DFT (r2SCAN) gives V<sub>5</sub>Ta (P6<sub>3</sub>/mmc) a mean Bader atomic volume of tantalum of 18.3 Å3 and a mean Bader atomic volume of vanadium of 13.5 Å3.
r2SCAN+rVV10 gives Bi<sub>2</sub>AgRb<sub>5</sub> (P6<sub>3</sub>/mmc) a mean Bader atomic volume of rubidium of 35.3 Å3, a mean Bader atomic volume of silver of 39.8 Å3 and a mean Bader atomic volume of bismuth of 70.2 Å3.
r2SCAN+rVV10 predicts that BeYRbTe<sub>3</sub> (Cmcm) has a mean Bader atomic volume of rubidium of 29.1 Å3, a mean Bader atomic volume of yttrium of 15.9 Å3, a mean Bader atomic volume of beryllium of 3.6 Å3 and a mean Bader atomic volume of tellurium of 49.5 Å3.
DFT (r2SCAN) predicts that Sr2Pd4Sn3Sb (P-4m2) has a mean Bader atomic volume of strontium of 19.7 Å3, a mean Bader atomic volume of palladium of 23.9 Å3, a mean Bader atomic volume of tin of 24.3 Å3 and a mean Bader atomic volume of antimony of 26.6 Å3.
r2SCAN+rVV10 predicts that C<sub>20</sub>H<sub>39</sub>N<sub>5</sub>O<sub>7</sub> (P1) has a mean Bader atomic volume of carbon of 7.6 Å3, a mean Bader atomic volume of hydrogen of 5.8 Å3, a mean Bader atomic volume of oxygen of 17.8 Å3 and a mean Bader atomic volume of nitrogen of 10.5 Å3.
DFT (r2SCAN) predicts that ZrSc<sub>3</sub> (P6<sub>3</sub>/mmc) has a mean Bader atomic volume of scandium of 17.5 Å3 and a mean Bader atomic volume of zirconium of 44.7 Å3.
DFT (r2SCAN) predicts that Au3InBi (P21/m) has a mean Bader atomic volume of gold of 22.6 Å3, a mean Bader atomic volume of indium of 18.9 Å3 and a mean Bader atomic volume of bismuth of 24.1 Å3.
DFT (r2SCAN) gives Ni<sub>6</sub>SiS<sub>2</sub> (I4mm) a mean Bader atomic volume of nickel of 10.3 Å3, a mean Bader atomic volume of silicon of 10.8 Å3 and a mean Bader atomic volume of sulfur of 17.4 Å3.
r2SCAN+U predicts that FeTe<sub>3</sub>O<sub>7</sub>Br (P2<sub>1</sub>/c) has a mean Bader atomic volume of iron of 8.8 Å3, a mean Bader atomic volume of tellurium of 18.8 Å3, a mean Bader atomic volume of bromine of 38.3 Å3 and a mean Bader atomic volume of oxygen of 15.4 Å3.
DFT (r2SCAN) gives Ir<sub>2</sub>Y<sub>7</sub>Se<sub>2</sub> (Imm2) a mean Bader atomic volume of yttrium of 18.9 Å3, a mean Bader atomic volume of iridium of 39.5 Å3 and a mean Bader atomic volume of selenium of 32.5 Å3.
DFT (r2SCAN) gives Cr<sub>4</sub>MoZr (F-43m) a mean Bader atomic volume of zirconium of 13.1 Å3, a mean Bader atomic volume of molybdenum of 18.2 Å3 and a mean Bader atomic volume of chromium of 13.3 Å3.
DFT (r2SCAN) predicts that ScCeSi (I4/mmm) has a mean Bader atomic volume of cerium of 25.3 Å3, a mean Bader atomic volume of scandium of 15.2 Å3 and a mean Bader atomic volume of silicon of 33.1 Å3.
r2SCAN+rVV10 gives CsInI4 (P21/c) a mean Bader atomic volume of cesium of 42.8 Å3, a mean Bader atomic volume of indium of 21.6 Å3 and a mean Bader atomic volume of iodine of 52.0 Å3.
r2SCAN+rVV10 gives FeNaCl<sub>14</sub> (P1) a mean Bader atomic volume of sodium of 9.7 Å3, a mean Bader atomic volume of iron of 8.9 Å3 and a mean Bader atomic volume of chlorine of 27.9 Å3.
DFT (r2SCAN) predicts that SnGaHf<sub>4</sub>C<sub>2</sub> (P-6m2) has a mean Bader atomic volume of hafnium of 13.7 Å3, a mean Bader atomic volume of gallium of 23.9 Å3, a mean Bader atomic volume of tin of 27.2 Å3 and a mean Bader atomic volume of carbon of 14.1 Å3.
DFT (r2SCAN) gives ZnRh<sub>2</sub>NiC (P4/mmm) a mean Bader atomic volume of nickel of 10.6 Å3, a mean Bader atomic volume of rhodium of 15.2 Å3, a mean Bader atomic volume of zinc of 11.8 Å3 and a mean Bader atomic volume of carbon of 7.2 Å3.
DFT (r2SCAN) gives Co3Ni (P4/mmm) a mean Bader atomic volume of cobalt of 10.7 Å3 and a mean Bader atomic volume of nickel of 11.0 Å3.
DFT (r2SCAN) predicts that AgCu<sub>10</sub>Ca (Pmmm) has a mean Bader atomic volume of calcium of 13.0 Å3, a mean Bader atomic volume of copper of 13.7 Å3 and a mean Bader atomic volume of silver of 18.7 Å3.
DFT (r2SCAN) gives Pr2AuP2O (C2/m) a mean Bader atomic volume of praseodymium of 19.0 Å3, a mean Bader atomic volume of gold of 24.3 Å3, a mean Bader atomic volume of phosphorus of 23.8 Å3 and a mean Bader atomic volume of oxygen of 14.0 Å3.
DFT (r2SCAN) gives FeCaSi (P4/nmm) a mean Bader atomic volume of calcium of 14.7 Å3, a mean Bader atomic volume of iron of 14.4 Å3 and a mean Bader atomic volume of silicon of 28.5 Å3.
DFT (r2SCAN) gives PrAlO3 (Pm-3m) a mean Bader atomic volume of praseodymium of 15.7 Å3, a mean Bader atomic volume of aluminum of 3.0 Å3 and a mean Bader atomic volume of oxygen of 11.6 Å3.
DFT (r2SCAN) predicts that RhCoTlSe<sub>3</sub> (P2<sub>1</sub>/m) has a mean Bader atomic volume of thallium of 30.3 Å3, a mean Bader atomic volume of cobalt of 12.2 Å3, a mean Bader atomic volume of rhodium of 15.4 Å3 and a mean Bader atomic volume of selenium of 26.0 Å3.
DFT (r2SCAN) predicts that ordered Mg<sub>0.5</sub>Zn<sub>0.5</sub>Ga<sub>2</sub> (Pmmm) has a mean Bader atomic volume of magnesium of 6.8 Å3, a mean Bader atomic volume of zinc of 15.4 Å3 and a mean Bader atomic volume of gallium of 20.6 Å3.
DFT (r2SCAN) predicts that Mo4ZnGaC2 (P-6m2) has a mean Bader atomic volume of molybdenum of 14.0 Å3, a mean Bader atomic volume of zinc of 15.5 Å3, a mean Bader atomic volume of gallium of 15.9 Å3 and a mean Bader atomic volume of carbon of 9.1 Å3.